Computed values

| Crystal | Symmetry | Case | Method | Remark | Result |
|---|---|---|---|---|---|
| ZrCu3 | C2/m, monoclinic | neutral antisite copper on the zirconium sublattice (20-fold site), 36-atom cell | vdW-DF-C09 | - | electronic density of states near the Fermi level (within about 0.4 eV) 0.802 states/eV per atom |
| Hf3PdNiSi3 | Amm2, orthorhombic | - | r2SCAN+SOC | - | electronic density of states near the Fermi level (within about 0.4 eV) 0.395 states/eV per atom |
| Zr6CuGaGe | P-6, hexagonal | - | r²SCAN | - | electronic density of states near the Fermi level (within about 0.4 eV) 1.071 states/eV per atom; E_mix (ref. Zr6CuGa2 and Zr6CuGe2, both P-62m) 1.149 meV/atom |
| ZrNi2Si2 | I4/mmm | Pd substituting for Zr, 1 in 5 | BLYP | - | electronic density of states near the Fermi level (within about 0.4 eV) 0.573 states/eV per atom |
| PdAl6Ge2 | P31m, trigonal | neutral hydrogen in an interstitial position, 27-atom cell | r²SCAN | - | electronic density of states near the Fermi level (within about 0.4 eV) 0.264 states/eV per atom |
| TaS2 (tantalum(IV) sulfide) | R-3m, rhombohedral | tin incorporated on the tantalum sublattice, 1 in 8 | rVV10 | - | electronic density of states near the Fermi level (within about 0.4 eV) 0.492 states/eV per atom |
| Mg3La3Ir2Au | P31m, trigonal | neutral missing lanthanum atom, 27-atom cell | r²SCAN | - | electronic density of states near the Fermi level (within about 0.4 eV) 0.540 states/eV per atom |
| B5N4As | Imm2 | Ge substituting for B (next to 3 N), 1 in 25 | AM05 | - | electronic density of states near the Fermi level (within about 0.4 eV) 0.048 states/eV per atom |
| Rh | Fm-3m | Pb substituting for Rh, 1 in 27 | r2SCAN+rVV10 | - | electronic density of states near the Fermi level (within about 0.4 eV) 1.380 states/eV per atom |
| VPt2Pd | P4/mmm, tetragonal | - | GGA-PBEsol | - | electronic density of states near the Fermi level (within about 0.4 eV) 1.003 states/eV per atom; electron spin polarization in an energy window around EF 68.56 %; maximum local spin moment 1.353 μB |
| Pt3Al | Pm-3m, cubic | palladium incorporated on the aluminum sublattice, 1 in 8 | vdW-DF3-opt2 | - | electronic density of states near the Fermi level (within about 0.4 eV) 0.762 states/eV per atom |
| FeIr6Pt | P4/mmm | Ag substituting for Ir (next to 2 Fe, 8 Ir and 2 Pt), 1 in 24 | GGA-PBEsol | - | electronic density of states near the Fermi level (within about 0.4 eV) 1.138 states/eV per atom; electron spin polarization in an energy window around EF 14.08 %; total magnetic moment per cell 7.617 μB; maximum local spin moment 2.342 μB |
| LaRuGe3 | I4mm | neutral Ge vacancy (5-fold site), 25-atom cell | r2SCAN+D3(BJ)+SOC | - | electronic density of states near the Fermi level (within about 0.4 eV) 0.460 states/eV per atom |
| V2PtNi8 | C2/m | - | vdW-DF3-opt2 | - | electronic density of states near the Fermi level (within about 0.4 eV) 1.149 states/eV per atom |
| ZrTi2C3 | I4/mmm, tetragonal | - | HSE | - | electronic density of states near the Fermi level (within about 0.4 eV) 0.101 states/eV per atom |
| Hf2Co6B | P4/mmm | neutral Co-on-Hf antisite, 36-atom cell | HSE | doubtful: the cells may be in different spin or electronic states, so their differences needn't come from the stated change | electronic density of states near the Fermi level (within about 0.4 eV) 0.323 states/eV per atom; electron spin polarization in an energy window around EF 15.71 %; total magnetic moment per cell 32.98 μB; maximum local spin moment 2.367 μB |
| Sr2Pt4AlSi3 | P-4m2, tetragonal | neutral antisite aluminum on the strontium sublattice, 30-atom cell | HSE | - | electronic density of states near the Fermi level (within about 0.4 eV) 0.376 states/eV per atom |
| C15 TiCo2 | Fd-3m | - | AM05 | - | electronic density of states near the Fermi level (within about 0.4 eV) 1.408 states/eV per atom |
| Pd5HgP | P4/mmm, tetragonal | - | MS0 | - | electronic density of states near the Fermi level (within about 0.4 eV) 0.449 states/eV per atom |
| Sr5Au2Ga | Fmmm | neutral Ga vacancy, 32-atom cell | r²SCAN | - | electronic density of states near the Fermi level (within about 0.4 eV) 0.754 states/eV per atom |
| MgRh2In | P4/mmm, tetragonal | neutral antisite indium on the magnesium sublattice, 32-atom cell | GGA-PBEsol | - | electronic density of states near the Fermi level (within about 0.4 eV) 0.326 states/eV per atom |
| Ir4InSe8 | I-4m2 | - | r²SCAN | - | electronic density of states near the Fermi level (within about 0.4 eV) 0.504 states/eV per atom |
| Ni2Zr3Ge4 | C2/m, monoclinic | neutral missing zirconium atom (8-fold site), 27-atom cell | r²SCAN | - | electronic density of states near the Fermi level (within about 0.4 eV) 0.484 states/eV per atom |
| MgAu6Ag | P-6m2, hexagonal | neutral missing gold atom (site 1 of 2), 24-atom cell | GGA-PBEsol | - | electronic density of states near the Fermi level (within about 0.4 eV) 0.277 states/eV per atom |